DFT results

HSE06 ΔSCF on r2SCAN+rVV10 geometries run on α-cristobalite SiO2(101) surface with 4.9 single silanol groups per nm², O atom (in C7H12HfNO; bonded to H and Hf; accepting an H bond from O, donating an H bond to O) of the adsorbed product of the step O-Hf(C5H5)(NMe2)2* + H2O → O-Hf(C5H5)(NMe2)(OH)* + HNMe2 (earlier: HfCp(NMe2)3 binds at O-H and loses NMe2 as HNMe2), at a coverage of 0.61/nm² (remark: its lab check passed, but had no case like this; the product may have lower forms) finished: core-level O 1s binding energy (from the vacuum level of the adsorbate-free surface, calibrated to one measured line) = 537.25 eV, core-level O 1s binding-energy shift (relative to the substrate's own line) = -0.70 eV